{"compound": "NbTi3O8", "space_group": "Cm", "method": "PBEsol", "average distance from the Ti site to its first coordination shell [angstrom]": 1.966}
{"compound": "Ti3N2P2", "space_group": "P21/m", "method": "PBEsol", "average distance from the Ti site to its first coordination shell [angstrom]": 2.008}
{"compound": "Ti4S5SeTe2", "space_group": "P3m1", "system": "at 2 GPa", "method": "PBE+D3(BJ)", "remark": "doubtful: a label or description may not fit the structure that was computed", "average distance from the Ti site to its first coordination shell [angstrom]": 2.432}